Simulation summary

Within transition-state theory on rev-vdW-DF2//r2SCAN+rVV10, the reaction O-[C4H12NSi]* + MoCl5 → O-MoCl4* + [C4H12NSi]Cl* at a full inhibitor layer of bis(dimethylamino)dimethylsilane (bound by SiMe2(NMe2)2 + H* → SiC4H12N* + C2H7N; 2.0 per nm²), less one molecule per cell, on amorphous TiO2 with 4.1 OH per nm² (1.46 nm² cell, gas at 10 Pa) (remark: not checked against measurements; an unconfirmed saddle; one patch of a glass that a learned potential made; with estimated vibrations) is found to have a log10 of the rate constant of the reaction from the adsorbed state in s⁻¹ (400 °C) of 0.8.
Within transition-state theory on HSE06-D3(BJ)//r2SCAN+rVV10, the reaction Ru(dmpd)2 → C14H21Ru* + H* (by C-H scission; Ru(dmpd)2 = bis(2,4-dimethylpentadienyl)ruthenium) on amorphous MoO3 with 4.1 OH per nm² (a model of molybdenum's native oxide) (1.46 nm² cell, gas at 10 Pa) (remark: r2SCAN+rVV10 missed its lab check on sticking probabilities; a structure isn't fully relaxed; from a constrained structure, not a true saddle; includes a surface proton's move; its electronic state is in doubt; one patch of a glass that a learned potential made; with estimated vibrations) is found to have a log10 of the rate constant of the reaction from the adsorbed state in s⁻¹ (250 °C) of -3.7.